{"compound": "CoNi6Al", "space_group": "P4/mmm", "system": "(112) surface", "method": "RPBE", "RPBE-calculated nitrogen adsorption energy ΔE_N* [eV]": -0.05}